First-principles data

interstitial H near the interface of Al2O3 on cation-terminated In0.5Ga0.5As(001), 0.1 Å into the amorphous Al2O3 from interface 1, the upper cation-terminated (001) face of In0.5Ga0.5As against Al2O3, bonded to 1 O at charge +1, bonded to 1 O at charge -1, Fermi level at the VBM of In0.5Ga0.5As, against H2 molecules by HISS (remark: one site in one model; the H stays a proton, with its electrons on the stack's own atoms; not checked against measurements) => defect formation energy E$_{f}$ for q = 0 0.58 eV, defect formation energy E$_{f}$ for q = -1 1.61 eV
α-cristobalite SiO$_{2}$(101) slab with 4.9 single Si–OH groups per square nanometer of surface, reaction O-Ta(NMe2)4* + H2S → O-Ta(NMe2)3(SH)* + HNMe2 (co-reactant's ligand exchange; following O-H* + Ta(NMe2)5 → O-Ta(NMe2)4* + HNMe2; the grafted Ta is bonded to one O of the surface), simulation cell of area 1.63 nm² by r2SCAN+rVV10 => change in zero-point energy from the adsorbed initial state to the transition state -0.02 eV, change in zero-point energy from the separated reactants to the transition state 0.03 eV, zero-point energy correction to the adsorption energy before reaction 0.05 eV, zero-point energy correction to the reaction energy (separated reactants to separated products) 0.12 eV
an extra Ir atom in organosilicate glass (SiCOH) with CH2 as a quarter of its bridges, charge 0, mean over cells by HSE06 on r2SCAN geometries (remark: not checked against measurements; the glass is a bond-switching model; a saddle is unconfirmed; a lower path may be missing) => activation barrier for moving 10 Å from the ground-state site 3.23 eV
pristine (100) face of TiN, ordered monolayer of the phosphonic acid C12H24F3O3P (R-PO(OH)2 → RPO3H* + ½ H2, R = 12,12,12-trifluorododecyl), 2-molecule cell, 4.48 molecules/nm² by rev-vdW-DF2 (remark: this kind of calculation missed its lab check; such tilts were far too large) => mean θ$_{tilt}$ (tail axis to surface normal) 38.5 °
HfSiO4 (I41/amd), Ti on Hf's site next to a vacancy of Si, charge -1, spin 1/2, about C2v symmetry by DFT-HSE06 => total net spin on hafnium atoms -0.02 electrons, total net spin on oxygen atoms 1.02 electrons, total net spin on silicon atoms 0.00 electrons, total net spin on titanium atoms 0.00 electrons
interstitially incorporated N$_{2}$ molecule in amorphous-phase Ga$_{2}$O$_{3}$, mean over sites beside voids by HSE06 (relaxed in HSE06) + transition-state theory with r2SCAN prefactors (remark: a learned potential made the glass; not checked against measurements; a lower hop is often missed; one hop doesn't show how mobile it is) => log10 of the lowest-barrier hop rate per second for N$_{2}$ migration, charge 0, at 100 °C -27.4, log10 of the lowest-barrier hop rate per second for N$_{2}$ migration, charge 0, at 250 °C -16.0, log10 of the lowest-barrier hop rate per second for N$_{2}$ migration, charge 0, at 400 °C -9.8
splitting of a free NbCl$_{5}$(NH$_{3}$) molecule into neutral NbCl$_{4}$(NH$_{3}$) and Cl fragments by CCSD(T)//ωB97X-D3(BJ) (remark: not checked against measurements) => bond dissociation energy (BDE) at 0 K 2.98 eV
β-Si3N4(0001) with 6.0 F and 6.0 NH per nm², reaction Si* + F* + CF3COOH(g) → Si(CF3COO)* + HF(g) at a top Si atom (originally bonded to 3 N and 1 F), 1.50 nm² cell by r2SCAN+rVV10 (remark: not checked against measurements) => energy of reaction for ligand uptake 0.45 eV
bulk solid phase of MgCl$_{2}$ (R-3m), etch reaction MgCl2(s) + PF3(g) → MgCl2(PF3)(g) by rev-vdW-DF2//r2SCAN+rVV10 (remark: only r2SCAN+rVV10 has a lab check's verdict) => overall reaction energy per atom removed 2.19 eV
amorphous In2O3 (in cells of 150 atoms) by DFT-HSE06 (remark: a learned potential made the glass; not checked against measurements) => mean m$_{e}$* 0.202 m_e
strained H:Si(001)-2×1 (ε$_{∥}$ = −3.0%), neutral In atom on Si's site, simulation cell of area 2.22 nm² by r2SCAN+rVV10 (remark: this method missed its lab check) => segregation energy from the ninth atomic layer to the top atomic layer (negative if favourable) -0.55 eV, E$_{seg}$(9→2), negative if favourable -0.23 eV, layer-9-to-layer-3 segregation energy at a between-row site, negative for favourable segregation -0.39 eV, segregation energy from the ninth atomic layer to the third atomic layer (under a dimer row), negative if favorable 0.03 eV, segregation energy L9 → L4 (between dimer rows), negative if segregation is favoured -0.27 eV, fourth-layer under-dimer-row segregation energy relative to the ninth layer, negative if favourable 0.25 eV
Ga-Zn-O in the amorphous phase (Ga:Zn at. ratio 1:1), O atom (bonded to 2 Ga and 1 Zn; 3.62 Å from the defect) at interstitial H (charge -1; as H on metal; nearest metals Zn at 1.6 Å, Zn at 1.8 Å, Ga at 3.1 Å, Ga at 3.2 Å and Zn at 3.3 Å) by HSE06 on r2SCAN geometries (remark: such values missed their lab check; a learned potential made the glass; usually not the lowest form at this charge) => oxygen-17 quadrupolar coupling C_Q 5.35 MHz
Cl loss from SiH$_{3}$Cl* to give SiH$_{3}$* and Cl* on the Si-terminated (10$\bar{1}$2) facet of NbSi$_{2}$ already carrying 13.7 Si adatoms per nm², A = 1.53 nm² by rev-vdW-DF2 (remark: not checked against measurements; the surface itself rearranges; the layer has a lower arrangement that the search missed) => ΔE of reaction with adsorbates at infinite separation -0.93 eV
GaN (gallium(III) nitride), ($\mathrm{Li_{Ga}}$–$\mathrm{F_{i}}$) defect complex, charge -2, spin 1/2, about Cs symmetry, nucleus: N with 3 Ga at 1.88 to 1.93 Å, with the most spin by PBEsol on HSE06 geometries => isotropic part of the nitrogen-14 hyperfine tensor 25.7 MHz, axial part b of the ¹⁴N hyperfine interaction (A∥ = a$_{iso}$ + 2b) 33.4 MHz, quadrupolar coupling constant C$_{Q}$ for nitrogen-14 2.91 MHz, atomic spin population (Voronoi partitioning) 0.689 electrons
NiSi$_{2}$ (nickel disilicide) (Fm$\bar{3}$m, cubic), $\mathrm{H_{i}}$ defect, other low-energy H site, coordination shell 1 Ni + 2 Si, distance to nearest ideal Si position 1.39 Å by DFT-r2SCAN (remark: rough, from a coarse k-mesh) => V$_{rel}$ 8.1 Å³
Pca2_1 Hf$_{0.5}$Zr$_{0.5}$O$_{2}$:Si with 6.25% Si on the cation sublattice and 1.56% uncompensated O vacancies on the O sublattice, stress-free cell, one SQS of composition Hf$_{15}$Zr$_{15}$Si$_{2}$O$_{63}$, uniform +P to -P reversal, polar ↔ spacer layers by DFT-PBEsol (remark: the same calculation in r2SCAN+rVV10 missed its lab check; real films switch at far lower fields) => ideal coercive field from the steepest point of the switching energy profile, forward 31.5 MV/cm, E$_{c}$,int from the path's maximum slope, backward direction 13.2 MV/cm
an N vacancy near the interface of SiO2 on Si3N4, 1.8 Å into the amorphous Si3N4 from interface 1 by HISS (remark: one site in one model; shallow levels aren't counted; the defect moves or rebonds away from this site) => most stable defect charge state with the Fermi energy at the amorphous Si$_{3}$N$_{4}$ valence-band edge 1 e, defect charge state with the Fermi level at the conduction band edge of amorphous Si$_{3}$N$_{4}$ -1 e
Si(OH)F$_{2}$–OSiH$_{3}$ + H$_{3}$O⁺(aq) (Si–O acid hydrolysis, SiO$_{2}$ cluster model), associative attack at 1 molar etchant, with 2 more water molecules included explicitly by B3LYP-D4/C-PCM (remark: this method missed its lab check; probably too high, as the hydronium must stay beside the bond) => G(top) − G(bottom) at 25 °C for the two points that set the ωB97M-V barrier 82.4 kJ mol⁻¹
MgO (magnesia) (Fm$\bar{3}$m, cubic), (111)-oriented surface, step-cut slab, t = 17.0 Å, 2D cell parameters 5.93 Å, 5.93 Å and 60°, on one side, Mg at 1.15 Å inward of the atom nearest the vacuum by DFT-r2SCAN (remark: may depend on the slab's thickness) => QTAIM atomic charge 1.64 e, d$_{min}$(Mg-O) 1.917 angstrom
3C-carborundum (F$\bar{4}$3m, cubic), $\mathrm{Ag_{Si}}$ defect, overall spin moment 2 μB when the defect charge is +1, 3 μB when it is 0 by DFT-HSE06 (remark: such barriers missed their lab check, and real ones can be far lower) => classical barrier for hole capture at charge state 0 (configuration-coordinate diagram) 0.05 eV, non-radiative hole-capture barrier by Marcus theory, starting from charge state 0 0.05 eV
Ti at the coincidence interface of Ru(0001) with O-terminated α-quartz SiO2(0001), one solute atom per 0.82 nm², matched at 13:4 surface cells, rotated by 13.9°, SiO2 strained by -0.9% and -0.9% by RPBE (remark: not checked against measurements; an idealized interface, with no sites tried inside the SiO2) => segregation energy at the most stable site, relative to a substitutional site in bulk Ru (negative = favorable segregation) -2.80 eV
*MoO$_{2}$Cl$_{2}$ → *MoOCl$_{2}$ + *O on CO*-precovered Mo(321), 7.2 CO* nm⁻², A = 1.11 nm² by optB88-vdW//rev-vdW-DF2 (remark: the same calculation in rev-vdW-DF2 missed its lab check on clean surfaces' barriers; the layer rearranges into a higher form than its reference, and a lower one may exist) => transition-state energy referenced to the vapor-phase reactant -4.07 eV, change in apparent activation energy relative to the clean surface, both measured from the gas phase 1.74 eV
a single Mn adatom at an A step (with a square microfacet) of Hf(0001) by DFT-PBEsol (remark: functionals disagree on its spin) => energy at the lower step edge relative to the terrace -0.879 eV
c-boron monophosphide, $\mathrm{Ta_{i}}$ defect, defect charge of +1 by DFT-HSE06 (remark: from a small supercell, whose images affect the defect strongly) => Ta-B bond length (3 nearest B atoms) 2.11 angstrom, radial force constant k$_{r}$ between Ta and each of its 3 nearest B neighbours 13.7 eV/Å², separation between tantalum and its 4th closest neighboring boron atom 2.21 angstrom, Ta–B stretching force constant for the 4th nearest B atom 14.4 eV/Å², Ta-P bond length (3 nearest P atoms) 2.40 angstrom, radial force constant k$_{r}$ between Ta and each of its 3 nearest P neighbours 10.8 eV/Å²